Formula; Space group; System; Method; Remark; Result
Cr2Pt2SnSb; R3m; -; GGA-PBEsol; not the ground state; "DOS within ~0.2 eV of EF 0.978 states/eV per atom; spin polarisation near the Fermi level 56.81 %; maximum local spin moment 2.969 μB"
MnTe; Fm-3m; -; GGA-PBEsol; "not the ground state; doubtful"; "DOS within ~0.2 eV of EF 0.746 states/eV per atom; Fermi-surface average of vF 5.246 10⁵ m/s"
MoSn2S6; C2/m; +1% uniaxial strain along [100]; rev-vdW-DF2; -; "DOS within ~0.2 eV of EF 0.456 states/eV per atom; spin polarisation near the Fermi level 38.44 %; maximum local spin moment 0.498 μB; E(ε) − E(0) 0.774 meV atom⁻¹; uniaxial stress σ (positive in tension) 1.225 GPa"
HfMoN2; P-6m2, #187; +1.5% biaxial (0001) strain at constant perpendicular cell length; GGA-PBEsol; -; "DOS within ~0.2 eV of EF 0.642 states/eV per atom; Fermi-surface average of vF 2.900 10⁵ m/s; E(ε) − E(0) 9.551 meV atom⁻¹; average in-plane stress (tensile positive) 9.918 GPa"
HgPbO3; R32, #155; biaxially strained by +2% in the (0001) plane; LAK; doubtful; DOS within ~0.2 eV of EF 0.082 states/eV per atom
L1₁-ordered PtCu; -; +1% biaxial (0001) strain at constant perpendicular cell length; GGA-PBE; doubtful; DOS within ~0.2 eV of EF 0.457 states/eV per atom
VReS3Te; P3m1, #156; with the lattice vectors of WReS3Te; PBE+D3(BJ); -; "DOS within ~0.2 eV of EF 0.704 states/eV per atom; spin polarisation near the Fermi level -27.60 %; maximum local spin moment 0.607 μB"
ordered Hf0.25Ti0.75N; Cmmm, #65; biaxially strained by +2% in the (100) plane; GGA-PBEsol; -; "DOS within ~0.2 eV of EF 0.414 states/eV per atom; E(ε) − E(0) 13.78 meV atom⁻¹; average in-plane stress (tensile positive) 11.07 GPa"
Cr2CoPb; Fm-3m, #225; with the lattice vectors of Cr2CoGa; GGA-PBE; doubtful; "DOS within ~0.2 eV of EF 1.226 states/eV per atom; spin polarisation near the Fermi level 41.22 %; maximum local spin moment 2.364 μB"
RuCuZn4; P6/mmm; -; GGA-PBE; -; DOS within ~0.2 eV of EF 0.429 states/eV per atom
Fe3Ni4Hg; Pmmm; -0.8% biaxial strain in the (001) plane; vdW-DF-cx; -; "DOS within ~0.2 eV of EF 0.815 states/eV per atom; spin polarisation near the Fermi level -55.41 %; maximum local spin moment 2.828 μB"
CdSiAs2; P3m1; -; RPBE; -; "DOS within ~0.2 eV of EF 0.360 states/eV per atom; Fermi-surface average of vF 3.835 10⁵ m/s"